Computed values

Sc2AlN3 in No. 71; PBEsol; bulk modulus K 222 GPa
MgHgZnS3 in No. 156; HSE06; theoretical energy band gap 1.99 eV
La2CrO4 in I4/mmm; PET-OMat-S (machine-learned potential); lowest zone-center optical phonon frequency (negative if imaginary) -72.17 cm^-1
LaBiSc2O6 in No. 164; LDA; directional harmonic mean hole mass ⟨1/m_h*⟩⁻¹ 1.513 mₑ
Al2B4N5P in No. 8, +1.6% biaxial strain in the (001) plane; rev-vdW-DF2; a-axis length 14.42 angstrom; lattice parameter b 2.865 angstrom; cell length c 9.145 angstrom; density 2.359 g cm⁻³; mean nearest-neighbour distance 1.581 angstrom; shortest bond length from P to its first coordination sphere 1.847 angstrom
MgLaScO4 in No. 107; MACE-MPA-0 (machine-learned potential); lowest zone-center optical phonon frequency (negative if imaginary) -215.6 cm^-1
TaRuSe4 in No. 14; PBE; ΔE_f -0.31 eV per atom
Li2TaNbO6 in R3, +4.5% shear strain between [1-100] and [11-20]; PBEsol; directional harmonic mean hole mass ⟨1/m_h*⟩⁻¹ 1.868 mₑ; strain energy 5.331 meV per atom; shear stress 3.634 GPa
Zr2S3Se in No. 156; GFN1-xTB (tight binding) (remark: doubtful: it relaxed to a cell whose proportions differ from the given one's by over 8%); cell volume per atom 21.8 Å3/atom
HfTiSe4 in No. 65, at 6 GPa; PBEsol; cell volume per atom 22.1 Å3/atom
Sr2FeTeO6 in Fm-3m; WC; net magnetic moment μ 0.41 μB per atom
TaNiAl2 in I-4m2, -4.5% uniaxial strain along [001]; PBE; a-axis length 3.870 angstrom; cell length c 7.800 angstrom; density 8.347 g cm⁻³; mean nearest-neighbour distance 2.737 angstrom; shortest bond length from Ta to its first coordination sphere 2.737 angstrom; longest Ta bond length in the first coordination shell 2.747 angstrom